rhombohedral CaAl2Sb2O7 (R-3c) | HSE06 | ΔHf -2.38 eV per atom